## diamond cubic Si, pair made of Au on a lattice site and interstitial Cr (Au_Si–Cr_i), charge +1, spin 1, about C3v symmetry, nucleus: Si with 3 Si at 2.35 to 2.40 Å, 1 Au at 2.49 Å and 1 Cr at 2.72 Å, 2.72 Å from the atom with the most spin, mean of 3 alike
r²SCAN on HSE06 geometries results
remark: may be spin-contaminated; the isotropic part lacks core polarization
isotropic ²⁹Si hyperfine coupling a: 53.0 MHz
axial ²⁹Si hyperfine coupling b (A∥ = a + 2b): 10.4 MHz

## 4H-SiC, substitutional Cd impurity at the Si site (Cd_Si), 4H polytype, charge -1, spin 1/2, on the hexagonal site of Si, about C1 symmetry, nucleus: Si with 4 C at 1.84 to 1.89 Å, 1.84 Å from the atom with the most spin, mean of 2 alike
hybrid DFT (HSE06) results
remark: the isotropic part lacks core polarization
isotropic ²⁹Si hyperfine coupling a: 23.3 MHz
axial ²⁹Si hyperfine coupling b (A∥ = a + 2b): -0.28 MHz